According to r2SCAN+rVV10, magnesium indium telluride [I-4, no. 82] has a ΔHf of -0.61 eV/atom. According to r2SCAN+rVV10, Ca2S3Sb2Te2 [P-3m1, no. 164] has a ΔHf of -1.18 eV/atom. At the r²SCAN level, the platinum telluride PtTe [R3m, no. 160] (NSP calculation) shows a ΔHf of -0.25 eV/atom. According to r²SCAN, shandite Co3InS2Sn has a ΔHf of -0.33 eV/atom. According to r²SCAN, the copper silver zinc silicide Cu2Ag6Zn3Si2 [I-43m, no. 217] has a ΔHf of 0.04 eV/atom. At the r2SCAN+rVV10 level, CsPrZnSeS2 [Pnma] shows a ΔHf of -1.69 eV/atom. According to r2SCAN+rVV10, the barium tin oxide Ba5Sn6O15 [P-3m1, no. 164] has a ΔHf of -2.39 eV/atom. According to r²SCAN, the zirconium niobium nitride Zr6NbN8 [Cmmm, no. 65] has a ΔHf of -1.77 eV/atom. According to HSE06+D3, Bi2Ca2I2Te [R-3m, no. 166] has a ΔHf of -1.27 eV/atom. According to r²SCAN, the scandium osmium germanide ScOsGe [P-62m, no. 189] has a ΔHf of -0.69 eV/atom. According to r2SCAN+rVV10, the cadmium zinc arsenide CdZn2As2 [I41/acd, no. 142] has a ΔHf of -0.18 eV/atom. At the r2SCAN+rVV10 level, CsI2Cl5 [P21/m] shows a ΔHf of -0.87 eV/atom. At the r²SCAN level, ordered AgGa0.5Al0.5Te2 [I-42m, no. 121] shows a ΔHf of -0.36 eV/atom. At the r²SCAN level, the lutetium zirconium titanium nitride Lu5Zr2TiN8 [P-3m1, no. 164] shows a ΔHf of -1.92 eV/atom. At the r²SCAN level, BCuS4Sr [I4/mcm, no. 140] shows a ΔHf of -0.97 eV/atom. At the optB86b-vdW level, the Pt-Zn-Ga compound Pt4Zn2Ga [Immm, no. 71] shows a ΔHf of -0.47 eV/atom.